DFT results

SCAN predicts that Cs2MgSn in Cmcm, No. 63 (remark: doubtful: it includes the strain energy of another functional's geometry) has an enthalpy of formation of -0.2 eV/atom.
PET-MAD-S 1.6 (machine-learned potential) gives Y4GeBiTe2 in P2/m an enthalpy of formation of -1.4 eV/atom.
HSE gives Rb2PdO2 (010) in Cmc21, No. 36 (thickness t = 22.3 Å) a calculated min. direct gap of 1.326 eV.
HSE gives a Sc-on-Sr substitution in tetragonal SrCuO2 (1 in every 8 substituted) a density of states N(E) averaged over approximately EF ± 0.4 eV of 0.130 states/eV per atom.
HSE12s gives Si substituting for Ge in Ni2ZrGe2 in I4/mmm (1 in 10) a density of states N(E) averaged over approximately EF ± 0.4 eV of 0.379 states/eV per atom.
GGA-PBEsol predicts that Ti4CN3 in Cmmm, No. 65 has a density of states N(E) averaged over approximately EF ± 0.4 eV of 0.357 states/eV per atom.
r²SCAN+D4 gives a neutral Sb interstitial in Ga6PSb5 in Pmm2 (24-atom cell) a calculated electronic gap between occupied and empty levels of 0.000 eV.
GGA-PBEsol predicts that Y2Pt6Si (001) in C2/m, No. 12 (thickness t = 11.7 Å) has a density of states N(E) averaged over approximately EF ± 0.2 eV of 0.413 states/eV per atom.